[r²SCAN] Sc3TaAl8 intermetallic (space group R3m): unscreened free-electron (Drude) plasma energy = 2.61 eV, minimum unscreened ħω_p over polarizations = 2.04 eV, lowest plasmon energy ħω_pl = 15.95 eV, αs (opaque sample) = 41 %, visible light transmission (VLT) through a 10 nm film = 15 %, width of the hyperbolic frequency range = 0.00 eV
[r2SCAN+U] Cu3MgFe2O8 (space group R-3m): unscreened free-electron (Drude) plasma energy = 1.46 eV, minimum unscreened ħω_p over polarizations = 1.29 eV, αs (opaque sample) = 74 %, visible light transmission (VLT) through a 10 nm film = 56 %, average interband dielectric loss factor ε″ over the 800–2500 nm band = 3.6
[r²SCAN] BaMg4In intermetallic (space group Cmcm): unscreened free-electron (Drude) plasma energy = 3.43 eV, minimum unscreened ħω_p over polarizations = 2.85 eV, lowest plasmon energy ħω_pl = 10.03 eV, negative of the ratio of the real to the imaginary part of the permittivity at 633 nm = 0.23, αs (opaque sample) = 36 %, visible light transmission (VLT) through a 10 nm film = 21 %
[r²SCAN] Y3S2 (yttrium sulfide) (space group R-3m): unscreened free-electron (Drude) plasma energy = 2.95 eV, lowest plasmon energy ħω_pl = 12.94 eV, negative of the ratio of the real to the imaginary part of the permittivity at 633 nm = 0.43, αs (opaque sample) = 46 %, visible light transmission (VLT) through a 10 nm film = 48 %, width of the hyperbolic frequency range = 0.00 eV
[r²SCAN] Ti2V4Al3C3 (titanium vanadium aluminum carbide) (space group C2/c): unscreened free-electron (Drude) plasma energy = 2.80 eV, minimum unscreened ħω_p over polarizations = 1.86 eV, lowest plasmon energy ħω_pl = 18.09 eV, αs (opaque sample) = 48 %, visible light transmission (VLT) through a 10 nm film = 25 %, width of the hyperbolic frequency range = 0.00 eV
[r²SCAN] Zr4Rh7Si6 (zirconium rhodium silicide) (space group Im-3m): unscreened free-electron (Drude) plasma energy = 1.99 eV, lowest plasmon energy ħω_pl = 19.11 eV, αs (opaque sample) = 47 %, visible light transmission (VLT) through a 10 nm film = 20 %, average interband dielectric loss factor ε″ over the 800–2500 nm band = 16
[r²SCAN] Ca2Ni3CuP4 (calcium nickel copper phosphide) (space group P-4m2): unscreened free-electron (Drude) plasma energy = 4.08 eV, minimum unscreened ħω_p over polarizations = 2.97 eV, lowest plasmon energy ħω_pl = 17.87 eV, negative of the ratio of the real to the imaginary part of the permittivity at 633 nm = 0.49, αs (opaque sample) = 43 %, visible light transmission (VLT) through a 10 nm film = 50 %
[r²SCAN] Zr2Rh2Ge (space group C2/c): unscreened free-electron (Drude) plasma energy = 2.59 eV, minimum unscreened ħω_p over polarizations = 2.20 eV, lowest plasmon energy ħω_pl = 16.52 eV, αs (opaque sample) = 42 %, visible light transmission (VLT) through a 10 nm film = 22 %, width of the hyperbolic frequency range = 0.00 eV
[r²SCAN] Ca3Zn11 (space group Immm): unscreened free-electron (Drude) plasma energy = 4.66 eV, minimum unscreened ħω_p over polarizations = 4.17 eV, lowest plasmon energy ħω_pl = 11.54 eV, negative of the ratio of the real to the imaginary part of the permittivity at 633 nm = 0.84, αs (opaque sample) = 28 %, visible light transmission (VLT) through a 10 nm film = 24 %
[r²SCAN] Mg2AuGa3 (space group Pmm2): unscreened free-electron (Drude) plasma energy = 7.40 eV, minimum unscreened ħω_p over polarizations = 5.35 eV, lowest plasmon energy ħω_pl = 12.17 eV, negative of the ratio of the real to the imaginary part of the permittivity at 633 nm = 0.16, αs (opaque sample) = 24 %, visible light transmission (VLT) through a 10 nm film = 12 %
[r²SCAN] Ca8In intermetallic (space group I4/mmm): unscreened free-electron (Drude) plasma energy = 2.98 eV, minimum unscreened ħω_p over polarizations = 2.89 eV, lowest plasmon energy ħω_pl = 9.16 eV, negative of the ratio of the real to the imaginary part of the permittivity at 633 nm = 1.4, αs (opaque sample) = 32 %, visible light transmission (VLT) through a 10 nm film = 55 %
[r²SCAN] YScPd4Zn2 (space group R-3m): unscreened free-electron (Drude) plasma energy = 5.82 eV, minimum unscreened ħω_p over polarizations = 4.60 eV, lowest plasmon energy ħω_pl = 11.85 eV, negative of the ratio of the real to the imaginary part of the permittivity at 633 nm = 0.41, αs (opaque sample) = 35 %, visible light transmission (VLT) through a 10 nm film = 44 %
[r²SCAN] Pd5Zn2In (space group Pbam): unscreened free-electron (Drude) plasma energy = 4.60 eV, minimum unscreened ħω_p over polarizations = 4.30 eV, negative of the ratio of the real to the imaginary part of the permittivity at 633 nm = 0.68, αs (opaque sample) = 34 %, visible light transmission (VLT) through a 10 nm film = 26 %, width of the hyperbolic frequency range = 0.00 eV
[r²SCAN] Ca2Cu3Ga intermetallic (space group P6_3/mmc): unscreened free-electron (Drude) plasma energy = 3.59 eV, minimum unscreened ħω_p over polarizations = 3.10 eV, lowest plasmon energy ħω_pl = 11.83 eV, negative of the ratio of the real to the imaginary part of the permittivity at 633 nm = 0.16, αs (opaque sample) = 34 %, visible light transmission (VLT) through a 10 nm film = 30 %
[r²SCAN] Y3Ni2Sn4 (space group C2/m): unscreened free-electron (Drude) plasma energy = 3.00 eV, minimum unscreened ħω_p over polarizations = 1.98 eV, lowest plasmon energy ħω_pl = 14.11 eV, αs (opaque sample) = 50 %, visible light transmission (VLT) through a 10 nm film = 27 %, width of the hyperbolic frequency range = 0.00 eV
[r²SCAN] V2PdGa intermetallic (space group P4/mmm): unscreened free-electron (Drude) plasma energy = 4.29 eV, minimum unscreened ħω_p over polarizations = 3.96 eV, lowest plasmon energy ħω_pl = 15.23 eV, αs (opaque sample) = 44 %, visible light transmission (VLT) through a 10 nm film = 19 %, width of the hyperbolic frequency range = 0.00 eV